Computed values

compound	space group	functional	result
GdPSeS3	P21/m, #11	r2SCAN+rVV10	DOS effective mass m*_DOS (holes) 0.95 m_0; NV (300 K) 2.3e+19 cm⁻³; energy separation to the next valence band of the same spin 0.49 eV
CaLa2Bi3	Immm	r2SCAN+rVV10	minimum calcium–bismuth bond distance d_min 3.29 Å; minimum lanthanum–bismuth bond distance d_min 3.29 Å
CsPuF5	C2/c	DFT-r2SCAN	minimum plutonium–fluorine bond distance d_min 2.10 Å; minimum cesium–fluorine bond distance d_min 2.95 Å
Ba3SnS4	Pm-3m, #221	DFT-HSE06	calculated energy band gap 1.40 eV
C15 TaBe2	-	DFT-r2SCAN	bare Drude plasma energy 3.49 eV; quasi-static Q_LSPR (−ε1/ε2) at 633 nm 0.45; absorptance averaged over the solar spectrum in the opaque limit 38 %; daylight transmittance of a 10 nm film 32 %; mean imaginary part of the interband dielectric function from 800 to 2500 nm 56
CaHCl2	C2/m, #12	r2SCAN with spin–orbit coupling	band gap Eg including spin-orbit coupling (r2SCAN) 6.14 eV
Mg6AuGa	I4/mmm, #139	DFT-r2SCAN	real part of the relative permittivity at 633 nm -30; imaginary relative permittivity (2nk) at 633 nm 16
TlSeO2F	P21/m, #11	r2SCAN+rVV10	minimum selenium–oxygen bond distance d_min 1.65 Å; minimum selenium–fluorine bond distance d_min 1.88 Å; minimum thallium–oxygen bond distance d_min 2.78 Å
MnAgAuAl	F-43m, #216	DFT-r2SCAN	density of states at the Fermi level 0.35 per eV per atom
Cs3PaPu2S6	C2/m	r2SCAN+rVV10	bulk modulus B0 40 GPa
Li4ZnH6	Cc, #9	DFT-r2SCAN	electron effective mass m* 1.20 m_0
K3H2I	P-3m1, #164	r2SCAN+rVV10	electron effective mass in the ab plane 0.57 m_0; electron m* (∥ c) 0.61 m_0
MgVNi14	P4/mmm, #123	DFT-r2SCAN	avg. Bader vol. (Mg) 4.6 Å3; avg. Bader vol. (V) 9.2 Å3; avg. Bader vol. (Ni) 11.5 Å3
ZrTaC2	P4/mmm	DFT-r2SCAN	avg. Bader vol. (Zr) 10.7 Å3; avg. Bader vol. (Ta) 11.5 Å3; avg. Bader vol. (C) 12.8 Å3
LiMg4PdAu2	R-3m, #166	DFT-r2SCAN	volume 17.0 Å³/atom
Ba6Te2Se3S	C2/m, #12	r2SCAN+rVV10	volume 37.8 Å³/atom